First-principles data

[transition-state theory on r2SCAN+rVV10] low-cristobalite SiO2(101) carrying 4.9 single (Q³) SiOH groups per 100 Å², reaction O-WF5* + HCOOH → O-WF4(O2CH)* + HF (co-reactant's ligand exchange; following O-H* + WF6 → O-WF5* + HF; the grafted W is bonded to one O of the surface), in-plane supercell area of 1.63 nm² (remark: this method missed its lab check on barriers; a higher saddle may lie on the way; the products lie above the transition state): log10 of the pseudo-first-order rate constant (s⁻¹) for reaction of a free site with the gas at 1 Torr and 100 °C = -2.7, log10 of the pseudo-first-order rate constant (s⁻¹) for reaction of a free site with the gas at 1 Torr and 200 °C = -2.1, log10 of the pseudo-first-order rate constant (s⁻¹) for reaction of a free site with the gas at 1 Torr and 300 °C = -1.6, log10 of the pseudo-first-order rate constant (s⁻¹) for reaction of a free site with the gas at 1 Torr and 400 °C = -1.2, log10 surface reaction rate constant (s⁻¹, from the adsorbed state, 100 °C) = -1.9, log10 surface reaction rate constant (s⁻¹, from the adsorbed state, 200 °C) = 1.0